With transition-state theory on rev-vdW-DF2//r²SCAN+rVV10, we obtain for the reaction [C4H12NSi]* + Mo(MeCp)(CO)2(NO) → [C4H12NSi]Mo(MeCp)(CO)(NO)* + CO (Mo(MeCp)(CO)2(NO) = dicarbonyl(methylcyclopentadienyl)(nitrosyl)molybdenum) at a full inhibitor layer of bis(dimethylamino)dimethylsilane (bound by SiMe2(NMe2)2 + H* → SiC4H12N* + C2H7N; 2.1 per nm²), less one molecule per cell, on amorphous SiO$_2$ film surface with an areal OH density of 4.1/nm² (1.45 nm² cell, gas at 10 Pa) (remark: not checked against measurements; an unconfirmed saddle; one patch of a glass that a learned potential made; the reference layer relaxed to a lower form; the slab has a lower form; with estimated vibrations) a common logarithm of the forward reaction rate coefficient (per second, from the adsorbed state) at 250 °C of -9.0.
With transition-state theory on optB88-vdW//r²SCAN+rVV10, we obtain for the reaction Ru(EtCp)2 → Ru(EtCp)* + EtCp* (Ru(EtCp)2 = bis(ethylcyclopentadienyl)ruthenium) at a full inhibitor layer of octylphosphonic acid (bound by OctPO3H2 → PC8H18O3* + ½ H2; 5.4 per nm²) on bare (111) face of copper (1.48 nm² cell, gas at 10 Pa) (remark: not checked against measurements; a surface atom is drawn up, over an unknown barrier; from a constrained structure, not a true saddle; the inhibitors move aside, over an unknown barrier; with estimated vibrations) a common logarithm of the forward reaction rate coefficient (per second, from the adsorbed state) at 250 °C of -70.7.